{"compound": "tetragonal TmOBr", "space_group": "P4/nmm, No. 129", "method": "hybrid DFT (HSE06)", "remark": "4f levels left out", "calculated least direct gap [eV]": 5.55}
{"compound": "orthorhombic yttrium gallium oxide (YGaO)", "space_group": "Cmcm, No. 63", "method": "r2SCAN+rVV10", "net magnetic moment [μB/atom]": 0.00}
{"compound": "β-Mg3As2", "space_group": "P-3m1, No. 164", "system": "start: r²SCAN", "method": "G0W0@r2SCAN", "least direct gap by G0W0 from r2SCAN [eV]": 2.11, "excess of the least direct gap over the band gap by G0W0 from r2SCAN [eV]": 0.14, "measured": "Mg3As2 (cubic, Ia-3): band gap = 2.6 eV"}
{"compound": "rhombohedral potassium platinum sulfide (K4PtS2)", "space_group": "R-3m, No. 166", "system": "temperature: 300", "method": "Boltzmann equation in PET-MAD, on a structure that the potential relaxed and DFT didn't", "mean lattice thermal conductivity at 300 K by the Boltzmann equation in a learned potential [W/(m K)]": 1.52, "lattice thermal conductivity in its best direction at 300 K by the Boltzmann equation in a learned potential [W/(m K)]": 1.54, "lattice thermal conductivity in its worst direction at 300 K by the Boltzmann equation in a learned potential [W/(m K)]": 1.48, "ratio of the best direction's lattice thermal conductivity to the worst's at 300 K by the Boltzmann equation in a learned potential": 1.04, "mean lattice thermal conductivity with one isotope of each element at 300 K by the Boltzmann equation in a learned potential [W/(m K)]": 1.52, "mean width of the phonons, as a share of their frequency, at 300 K by the Boltzmann equation in a learned potential [%]": 4.0}
{"compound": "SnRuSe", "space_group": "Pmn21", "method": "r2SCAN+rVV10", "net magnetic moment [μB/atom]": 0.00}
{"compound": "KBiTi2O6", "space_group": "I4mm", "method": "DFT (r2SCAN)", "volume [Å³/atom]": 13.0}
{"compound": "tetragonal RhCd2 intermetallic", "space_group": "P4/mmm, No. 123", "method": "DFT (r2SCAN)", "formation energy [eV/atom]": -0.20}
{"compound": "trigonal strontium iridium arsenide (SrIr2As2)", "space_group": "P3221, No. 154", "system": "temperature: 300, grain: 50", "method": "Boltzmann equation in r2SCAN", "mean lattice thermal conductivity at 300 K by the Boltzmann equation in r2SCAN [W/(m K)]": 2.79, "lattice thermal conductivity in its worst direction at 300 K by the Boltzmann equation in r2SCAN [W/(m K)]": 2.18, "ratio of the best direction's lattice thermal conductivity to the worst's at 300 K by the Boltzmann equation in r2SCAN": 1.83, "mean width of the phonons, as a share of their frequency, at 300 K by the Boltzmann equation in r2SCAN [%]": 1.3, "share of the lattice thermal conductivity that is tunnelling between modes at 300 K by the Boltzmann equation in r2SCAN [%]": 4, "lattice thermal conductivity in r2SCAN at 300 K in grains of 50 nm [W/(m K)]": 1.4}
{"compound": "LiCrTe2", "space_group": "P-3m1", "method": "r2SCAN+rVV10", "volume [Å³/atom]": 23.1}
{"compound": "monoclinic palladium niobium sulfide (PdNb2S6)", "space_group": "C2/m, No. 12", "method": "r2SCAN+rVV10", "formation energy [eV/atom]": -0.97}
{"compound": "RbK2LuV2O8", "space_group": "P-3m1", "method": "DFT (r2SCAN)", "density-of-states mass of the electrons [mₑ]": 2.81, "electron mass in the lightest direction [mₑ]": 1.47, "electron mass in the heaviest direction [mₑ]": 3.48, "electrons' distance to the next band at their edge [eV]": 0.00, "density-of-states mass of the holes [mₑ]": 12.49, "hole mass in the lightest direction [mₑ]": 4.12}
{"compound": "CsBr4Cl", "space_group": "Pnma", "method": "r2SCAN+rVV10", "net magnetic moment [μB/atom]": 0.00}